Simulation summary

With r2SCAN, we obtain for the (1 0 2) facet of calcium copper germanide CaCu₆Ge₂ (P4/mmm) a surface energy of 1.18 J m⁻². With r2SCAN, we obtain for the (1 1 2) facet of terbium nickel silicide TbNi₂Si₂ (I4/mmm) (spin-unpolarized) a surface energy of 1.82 J m⁻². With r2SCAN, we obtain for the (0 2 1) facet of sodium tin selenide Na₂Sn₂Se₅ (Pbca) a surface energy of 0.23 J m⁻². With r2SCAN, we obtain for the (0 0 1) facet of CuIn₂AsS₂ (I4̄m2) a surface energy of 0.27 J m⁻². With r2SCAN, we obtain for the (1 0 1) facet of hafnium titanium nitride Hf₂Ti₂N₃ (C2/m) a surface energy of 1.96 J m⁻². Calculations on the (1 0 0) facet of scandium indium nitride Sc₆In₂N (Fm3̄m) with r2SCAN yield a surface energy of 1.30 J m⁻². Calculations on the (1 1 0) facet of strontium praseodymium vanadium oxide SrPrVO₄ (I4mm) with r2SCAN yield a surface energy of 1.15 J m⁻². Calculations on the (1 0 1̄) facet of strontium titanium oxide Sr₅Ti₅O₁₃ (P1̄) with r2SCAN yield a surface energy of 1.16 J m⁻². Calculations on the (101̄7) facet of Mg₂ScSbO₆ (R3) with r2SCAN (remark: may be polar) yield a surface energy of 1.80 J m⁻². With r2SCAN, we obtain for the (1 3 1) facet of dimagnesium silicate (Mg₂SiO₄) (Cmc2₁) a surface energy of 0.93 J m⁻². Calculations on the (112̄3) facet of Zr₆CN₃ (R3) with r2SCAN+rVV10 yield a surface energy of 2.21 J m⁻². With r2SCAN, we obtain for the (1 0 0) facet of ordered Cu₂Se₂.₅S₀.₅ (Pmmn) a surface energy of 0.28 J m⁻².